Computed values

r²SCAN ΔSCF on r²SCAN+rVV10 geometries gives a C atom (in C2H6N; bonded to 3 H and N; one of 2 alike) of the adsorbed product of the step HfCp(NMe2)3 → Hf(C5H5)(NMe2)2* + NMe2* on bare (100) face of TiN (surface coverage 0.86 nm⁻²) (remark: not checked against measurements; the program warned about the relaxation's electronic state; the product may have lower forms; the hole is probably overscreened in this small cell) a core-level C 1s binding-energy shift (relative to C bonded to 3 H and N in gaseous HfCp(NMe2)3, after adding the adsorbate-free surface's work function) of -1.81 eV and a final-state (screening) part of the C 1s shift (relative to C bonded to 3 H and N in gaseous HfCp(NMe2)3, after adding the adsorbate-free surface's work function) of -1.80 eV.
scalar-relativistic r²SCAN gives an isolated pair of neutral F and Te atoms (lowest electronic state found, spin-unrestricted) an expectation value of S² (0.5 Å apart) of 0.76, an expectation value of S² (0.6 Å apart) of 0.76, an expectation value of S² (0.7 Å apart) of 0.76, an expectation value of S² (0.8 Å apart) of 0.75, an expectation value of S² (0.9 Å apart) of 0.76 and an expectation value of S² (1 Å apart) of 0.76.
r²SCAN-D4/SMD//B3LYP-D4 with 12 explicit outer waters gives the aqueous half-reaction [MoO2(OH)2(H2O)] + e⁻ ⇌ [MoO(OH)4]⁻ (remark: the method's mean absolute error on like measurements is 0.30 V) a standard reduction potential vs SHE of -0.26 V.
ωB97M-V//ωB97X-D3(BJ) gives the gas-phase ion-pair formation e⁻ + RuCpCl(CO) → RuCpCl⁻ + CO⁺ + e⁻ (remark: not checked against measurements; a ground state's spin is unsure) a thermochemical threshold energy at 0 K of 14.69 eV.
scalar-relativistic MP2 gives the isolated neutral Na–Kr diatomic system (lowest state found, head-on (180° c.m. scattering), c.m. energies) (remark: not checked against measurements) a distance of closest approach (at 1 eV) of 2.260 Å, a distance of closest approach (at 3 eV) of 1.938 Å, a distance of closest approach (at 10 eV) of 1.601 Å, a distance of closest approach (at 30 eV) of 1.279 Å, a distance of closest approach (at 100 eV) of 0.929 Å and a distance of closest approach (at 300 eV) of 0.693 Å.
CCSD(T)//ωB97X-D3(BJ) predicts that the gas-phase reaction e + GeHF2 → GeHF + F⁺ + 2e (remark: not checked against measurements) has a thermochemical threshold energy at 0 K of 21.15 eV.
HSE06//r²SCAN+rVV10 predicts that the removal of one surface atom as SiF4(g) on initially bare Si0.5Ge0.5(100), with buckled dimers (p(2×2)), after adsorbing 6.5 HF per nm² (in-plane supercell area: 1.23 nm2) (remark: not checked against measurements; a rebuilt layer, which a real surface needn't reach; an upper bound; one random arrangement of the alloy) has a removal energy (at the easiest site found, with any ligands taken from the surface) of 1.19 eV.
rev-vdW-DF2 predicts that Ti_3 on H-terminated Si(100)-(2×1), one H per dimer atom (putative global minimum, including any reaction with the surface) (remark: the same calculation in r2SCAN+rVV10 missed its lab check; an atom lies within the surface; it reacts with the surface, and a lower structure may well be missing) has a binding energy per atom against isolated adatoms (positive if bound) of 1.40 eV, an energy per atom relative to the bulk metal of 0.67 eV and a binding energy per atom against free atoms (positive if bound) of 4.72 eV.
a collision-limit estimate on ωB97M(2)//PBE0-D3(BJ) gives the gas-phase reaction ZnCl(OtBu) → Zn(OtBu) + Cl (remark: not checked against measurements) a log10 of an upper bound on the high-pressure rate constant in s⁻¹ (200 °C) of -31.4, a log10 of an upper bound on the high-pressure rate constant in s⁻¹ (300 °C) of -23.0 and a log10 of an upper bound on the high-pressure rate constant in s⁻¹ (400 °C) of -17.1.
r²SCAN+rVV10 predicts that benzene adsorbed on hydroxylated monoclinic HfO2(-111), with 2.3 terminal OH and 2.3 bridging OH per nm² (intact molecule, surface coverage 0.76 nm^-2) has a shortest bond from adsorbate C to surface Hf of 3.07 Å.
r²SCAN gives the Al adatom on Al-terminated fluorite AuAl2(111) (unreconstructed surface, lowest-energy termination) (remark: this method missed its lab check on pure metals' adatoms; this ideal face wouldn't be stable in equilibrium) a migration barrier of 0.85 eV.
rev-vdW-DF2 predicts that surface decomposition of SiFI2* to SiFI* + I* on the Si termination of tetragonal-phase WSi2(112) (remark: this method missed its lab check; the surface itself rearranges) has an activation barrier from the adsorbed reactant of 0.02 eV.